Computed values

[r2SCAN] tetragonal MoFe8 (I4/mmm, No. 139) (remark: doubtful): electronic density of states near the Fermi level (within about 0.2 eV) = 0.729 states/eV per atom, electron spin polarization in an energy window around E_F = -3.20 %, max. atomic spin moment m_s = 2.673 Bohr magnetons
[HSE06] NbIr3 (Pm-3m), +0.75% biaxial strain in the (001) plane: electronic density of states near the Fermi level (within about 0.2 eV) = 0.240 states/eV per atom, mean magnitude of the group velocity on the Fermi surface = 8.117 10⁵ m/s, E(ε) − E(0) = 3.383 meV per atom, mean in-plane stress (negative in compression) = 4.811 GPa
[optB86b-vdW] Cu, +1% [110] uniaxial strain: electronic density of states near the Fermi level (within about 0.2 eV) = 0.298 states/eV per atom, mean magnitude of the group velocity on the Fermi surface = 11.04 10⁵ m/s, polarization-averaged intraband plasma energy = 9.037 eV, directionally averaged resistivity–mean free path product = 6.693 10⁻¹⁶ Ω m², E(ε) − E(0) = 0.539 meV per atom, axial stress under uniaxial loading (tensile positive) = 1.407 GPa [observed: unstrained Cu (Fm-3m): plasma energy 8.9 eV]
[HISS] TaSi2 (Fddd), +6.75% shear strain between [100] and [001]: electronic density of states near the Fermi level (within about 0.2 eV) = 0.177 states/eV per atom, E(ε) − E(0) = 34.16 meV per atom, shear stress = 10.99 GPa
[HSE06] Y2Pt2Zn (Immm): electronic density of states near the Fermi level (within about 0.2 eV) = 0.511 states/eV per atom
[WC] tetragonal V2Pd (P4/nmm, No. 129): electronic density of states near the Fermi level (within about 0.2 eV) = 0.921 states/eV per atom
[PBEsol] rhombohedral IrNi2Ge4 (R-3m, No. 166): electronic density of states near the Fermi level (within about 0.2 eV) = 0.340 states/eV per atom, Hill shear modulus = 56.45 GPa, Young's modulus E in the Hill approximation = 150.1 GPa, second-order elastic constant C11 = 202.8 GPa, second-order elastic constant C12 = 132.9 GPa, second-order elastic constant C13 = 91.69 GPa
[PBEsol] cubic TiCo2In (Fm-3m, No. 225): electronic density of states near the Fermi level (within about 0.2 eV) = 0.462 states/eV per atom, mean magnitude of the group velocity on the Fermi surface = 3.277 10⁵ m/s, electron spin polarization in an energy window around E_F = 69.18 %, max. atomic spin moment m_s = 0.637 Bohr magnetons
[r2SCAN] HfW2ZrSi4 (Pm): electronic density of states near the Fermi level (within about 0.2 eV) = 0.232 states/eV per atom
[PBEsol] cubic TaRuFe4 (F-43m, No. 216): electronic density of states near the Fermi level (within about 0.2 eV) = 1.274 states/eV per atom, electron spin polarization in an energy window around E_F = -3.97 %, Hill shear modulus = 126.7 GPa, Young's modulus E in the Hill approximation = 323.6 GPa, second-order elastic constant C11 = 377.0 GPa, second-order elastic constant C12 = 173.8 GPa
[LDA] orthorhombic Ti2VSi2Ge (Cmmm, No. 65): electronic density of states near the Fermi level (within about 0.2 eV) = 0.635 states/eV per atom
[r2SCAN-L] trigonal BaLa2O3 (P-3m1, No. 164): electronic density of states near the Fermi level (within about 0.2 eV) = 0.381 states/eV per atom